First-principles data

## additional iridium atom in an amorphous Si-rich SiN:H matrix with 13 atomic percent hydrogen, charge 0 e, most stable site in each amorphous cell, cell-averaged
r²SCAN results
remark: the glass is a bond-switching model; an electronic state is unsure
total spin moment of the cell: 1 μB

## one Se atom on free-standing monolayer h-BN with a six-atom hole (one ring), at the point of landing
r²SCAN+rVV10 results
M_tot (spin): 0.00 μB

## interstitial H near the interfaces of the Hf0.5Zr0.5O2/SiO2 stack on Si(001), interface 2, first SiO2/Hf0.5Zr0.5O2 contact, site 0.7 Å inside a-SiO2, coordinated by 1 O at q = +1, by 1 Si at q = -1
HSE results
remark: one site in one model; its depth differs with its charge
spin-only total magnetic moment of the supercell, charge state -1: 0.00 μB
H–Si bond length, the shortest bond of the H atom, in charge state -1: 1.466 Å
intrinsic atomic orbital charge, H atom, q = -1: -0.20 e

## near-interface V_C at SiO2/4H-SiC(1-100), distance to interface 1: 3.7 Å, within 4H-SiC, site coordination: 4 Si
HSE results
remark: one site in one model
spin-only total magnetic moment of the supercell, charge state +2: 0.00 μB
R_min(Si-Si) across the vacancy (charge +2): 3.24 Å

## one H atom on free-standing monolayer h-BN with a four-atom hole (one N and its three neighbours) whose 6 rim atoms each carry one H, at the transition state for passing through
HSE06-D3(BJ) on r²SCAN+rVV10 geometries results
remark: changing places with one of the sheet's atoms may be far easier
M_tot (spin): 1 μB
theoretical Γ-point band gap (74-atom sheet supercell): 3.15 eV

## near-interfacial V_Si center in a SiO2-on-Si(111) stack, Δz = 3.8 Å into Si from interface 2, site with coordination 4 (all Si)
HSE results
remark: one site in one model; the defect moves or rebonds away from this site
spin-only total magnetic moment of the supercell, charge state +2: 0.00 μB
R_min(Si-Si) across the vacancy (charge +2): 2.36 Å

## N on O's site near the interface of amorphous SiO2 on amorphous InGaZnO4, 2.5 Å into the amorphous InGaZnO4 from interface 1, at a site bonded to 1 Ga + 1 In + 1 Zn
HSE results
remark: one site in one model
spin-only total magnetic moment of the supercell, charge state +4: 1 μB
N–O bond length, the shortest bond of the N atom, in charge state +4: 1.282 Å
intrinsic atomic orbital charge, N atom, q = +4: 0.15 e
peak single-atom spin from Hirshfeld population analysis, on N, in the +4 charge state: 0.56 μB

## interstitial O near the interface of monoclinic HfO2(001) on amorphous SiO2, 0.3 Å into the monoclinic HfO2 from interface 2, bonded to 2 O at charge +2, bonded to 2 Hf + 1 Si at charge -2
HSE results
remark: one site in one model
spin-only total magnetic moment of the supercell, charge state -1: 1 μB
O–Hf bond length, the shortest bond of the O atom, in charge state -1: 2.070 Å
intrinsic atomic orbital charge, O atom, q = -1: -0.48 e
peak single-atom spin from Hirshfeld population analysis, on O, in the -1 charge state: 0.73 μB

## interstitial H near the interface of Al2O3 on Al0.25Ga0.75N(0001), 5.1 Å into the amorphous Al2O3 from interface 1, the Ga face, (0001), of Al0.25Ga0.75N against Al2O3, bonded to 1 O at charge +1, bonded to 2 Al at charge -1
HSE results
remark: one site in one model; the H stays a proton, with its electrons on the stack's own atoms
spin-only total magnetic moment of the supercell, charge state 0: 1 μB
H–O bond length, the shortest bond of the H atom, in charge state 0: 1.030 Å
intrinsic atomic orbital charge, H atom, q = 0: 0.29 e
peak single-atom spin from Hirshfeld population analysis, on Al, in the 0 charge state: 0.30 μB

## N_O near the SiO2/Si3N4 interface, a-SiO2 side, 1.4 Å from interface 2, site with 2 Si nearest neighbors
HSE results
remark: one site in one model
spin-only total magnetic moment of the supercell, charge state +1: 0.00 μB
nearest-neighbor distance of the N atom, to N, charge state +1: 1.476 Å
intrinsic atomic orbital charge, N atom, q = +1: -0.72 e

## an O vacancy near the interface of amorphous ZrO2 on amorphous Al2O3, 0.0 Å into the amorphous Al2O3 from interface 1, at a site bonded to 2 Al + 1 Zr
HSE results
remark: one site in one model
spin-only total magnetic moment of the supercell, charge state +2: 0.00 μB
R_min(Al-Al) across the vacancy (charge +2): 3.45 Å

## F_S/V_S complex (vacancy on the opposite side of the layer) in free-standing monolayer 2H-WS2
HSE results
remark: the same atoms are lower as another defect; such sites, shapes and spins missed their lab check
μ_spin, net, at charge -1: 0.0 μB
d_NN(F–W), q = -1: 2.17 Å
Q_B(F) at q = -1: -0.73 e

## missing oxygen atom with 2 added hydrogen atoms near the Si(001)/Si4O5N2 interface, within non-crystalline Si4O5N2, 1.5 Å from interface no. 1
HSE results
remark: one site in one model; its depth differs with its charge
spin-only total magnetic moment of the supercell, charge state +1: 1 μB
peak single-atom spin from Hirshfeld population analysis, on Si, in the +1 charge state: 0.47 μB

## oxygen vacancy near the a-La2O3/a-SiO2 interface, a-SiO2 side, 6.0 Å from interface 1, site with 2 Si nearest neighbors
HSE results
remark: one site in one model
spin-only total magnetic moment of the supercell, charge state +2: 0.00 μB
R_min(Si-Si) across the vacancy (charge +2): 4.15 Å

## interstitial H near the interface of amorphous SiO2 on monolayer MoS2, 0.4 Å into the monolayer MoS2 from interface 1, bonded to 1 O at charge +1, bonded to 1 H at charge -1
HSE06+D3(BJ) results
remark: one site in one model; its depth differs with its charge
spin-only total magnetic moment of the supercell, charge state +1: 0.00 μB
H–O bond length, the shortest bond of the H atom, in charge state +1: 0.987 Å
intrinsic atomic orbital charge, H atom, q = +1: 0.41 e

## interstitial Ir in a-SiOₓ with stoichiometry parameter x = 1.75, charge +1 e, most stable site in each amorphous cell, cell-averaged
r²SCAN results
remark: the glass is a bond-switching model
total spin moment of the cell: 0.0 μB